Calculated properties

With r2SCAN meta-GGA, we obtain for Al3Pd2NiSc3 in P-62m a lightness in the CIE L*a*b* color space of 78, a CIELAB a* of 1, a color parameter b* of -2 and a chroma in the CIE L*a*b* colour space of 2. With r2SCAN meta-GGA, we obtain for NbNiRh in Amm2 a lightness in the CIE L*a*b* color space of 80, a CIELAB a* of 0.00, a color parameter b* of 0.00 and a chroma in the CIE L*a*b* colour space of 1. Calculations on Zn3Ag9La in C2/m with r2SCAN meta-GGA yield a lightness in the CIE L*a*b* color space of 88, a CIELAB a* of 0.00, a color parameter b* of 7 and a chroma in the CIE L*a*b* colour space of 7. With r2SCAN meta-GGA, we obtain for Sn2Mg2Ca2Ba in R-3m a lightness in the CIE L*a*b* color space of 77, a CIELAB a* of -5, a color parameter b* of -5 and a chroma in the CIE L*a*b* colour space of 7. Calculations on AuAg2Pd3 in P21/m with r2SCAN meta-GGA yield a lightness in the CIE L*a*b* color space of 80, a CIELAB a* of 1, a color parameter b* of 5 and a chroma in the CIE L*a*b* colour space of 5. Calculations on Ta4Nb3Pd in P4/mmm with r2SCAN meta-GGA yield a lightness in the CIE L*a*b* color space of 81, a CIELAB a* of 1, a color parameter b* of 7 and a chroma in the CIE L*a*b* colour space of 7. With r2SCAN meta-GGA, we obtain for YAg in Pm-3m a lightness in the CIE L*a*b* color space of 70, a CIELAB a* of 8, a color parameter b* of 7 and a chroma in the CIE L*a*b* colour space of 11. With r2SCAN meta-GGA, we obtain for Sn2Ni4SrBa in P-6m2 a lightness in the CIE L*a*b* color space of 75, a CIELAB a* of -7, a color parameter b* of 4 and a chroma in the CIE L*a*b* colour space of 9.